CsYbS2 (R-3m), (11-20) surface, 4.0 Å film by HSE12s (remark: 4f levels left out) -> valence band maximum below the vacuum level 5.7 eV
Mo1 O6 Sc2 (0 0 1) (P4_2/mnm), 4.6 Å thick film by r2SCAN+D3(BJ)-ATM -> valence band maximum below the vacuum level 4.6 eV
Ca1 Fe1 O3 (1 0 0) (Pnma), 5.3 Å thick film by GGA-PBEsol -> valence band maximum below the vacuum level 5.6 eV
As2 Hf1 Mg1 (11-20) (R3m), 3.8 Å thick film by r2SCAN+SOC -> valence band maximum below the vacuum level 5.2 eV
O6 Ta2 Zn1 (1 0 0) (Imm2), 8.4 Å thick film by GGA-PBEsol -> valence band maximum below the vacuum level 6.9 eV
Mo1 S6 W2 (Cm), 2D slab, layer count 2 by r2SCAN+D3(BJ) (remark: doubtful) -> valence band maximum below the vacuum level 5.5 eV
Ce1 O6 Ti2 (11-20) (P-31m), 10.1 Å thick film by HSE06 -> valence band maximum below the vacuum level 8.1 eV
Ag1 Ga1 O2 (0 1 0) (Pna2_1), 10.6 Å thick film by r2SCAN+rVV10+SOC -> valence band maximum below the vacuum level 6.0 eV
Sc1 Se2, slab model of the (001) surface, thickness ~10 Å, Te replacing the outermost Se atoms by LDA -> valence band maximum below the vacuum level 4.5 eV
C2 Si1 Ti1 (11-20) (R3m), 6.3 Å thick film by GGA-PBEsol (remark: doubtful: the cells may differ in a second way, such as a distortion that only some of them made, so their differences needn't come from the stated change) -> valence band maximum below the vacuum level 4.4 eV
F2 Ni1 Pd1 (11-20) (R-3m), 7.1 Å thick film by HSE06 -> valence band maximum below the vacuum level 4.7 eV
Cd1 Hg1 Mg1 Te3 (0 1 0) (Cm), 9.2 Å thick film by r2SCAN+rVV10 -> valence band maximum below the vacuum level 5.6 eV
Sc2 Te3 (0 1 0) (Immm), 11.5 Å thick film by BEEF-vdW -> valence band maximum below the vacuum level 5.4 eV
S3 Se1 Sn2 (P-1), 2D slab, layer number N = 1 by r2SCAN+rVV10 -> valence band maximum below the vacuum level 6.8 eV
RbNiInCl6 (P312), (11-20) surface, 9.5 Å film by HSE06 -> valence band maximum below the vacuum level 7.8 eV
Br1 H1 K2 O1 (1 0 0) (P2_1/m), 6.3 Å thick film by GGA-PBEsol -> valence band maximum below the vacuum level 4.5 eV
CuWO4 (P21/c), (001) surface, 5.3 Å film by HSE06 (remark: not the ground state) -> valence band maximum below the vacuum level 8.6 eV
Al2 Br3 P3 Si2 (P31m), 2D slab, layer count 2 by r2SCAN+D3(BJ) (remark: doubtful) -> valence band maximum below the vacuum level 6.4 eV
Pt3 Se5 Te1, 2D slab by HSE06 (remark: doubtful) -> valence band maximum below the vacuum level 6.1 eV
As1 Ga2 In2 P3, slab model of the (11-20) surface, about 10 Å thick, orientation given in the ordered crystal's axes, with nitrogen in place of the outermost arsenic by GGA-PBEsol -> valence band maximum below the vacuum level 5.2 eV
As1 Mg1 P1 Si1, slab model of the (010) surface, ~8 Å thick ({110} of the parent tetragonal lattice), outermost As replaced by Sb by r²SCAN -> valence band maximum below the vacuum level 5.3 eV
4H-PbI2, 2D slab, layer number N = 1 by HSE06@PBE -> valence band maximum below the vacuum level 6.8 eV
Br2 H2 O2 Pb1 Sr1 (0 1 0) (Cm), 10.1 Å thick film by GGA-PBEsol -> valence band maximum below the vacuum level 5.6 eV
In2 O7 Ti2 (1 1 0) (C2/m), 10.4 Å thick film by HSE06 -> valence band maximum below the vacuum level 8.1 eV